| Compound | Space group | Case | Theory | Result |
|---|---|---|---|---|
| LaAu | Pm-3m | - | BEEF-vdW | cell volume per atom 27.7 Å³ per atom |
| monoclinic BAl3As2P2 | Pm | - | GFN1-xTB (tight binding) | bulk elastic modulus 80 GPa |
| Hf2TaSe6 | C2/m | - | rev-vdW-DF2 | DOS near E_F (about ±0.2 eV) 0.325 states/eV per atom |
| monoclinic ordered Cu2Zn0.5Cd0.5SnS4 | C2 | (001) in-plane biaxial strain of +2% | HSEsol | calculated smallest direct gap 1.177 eV |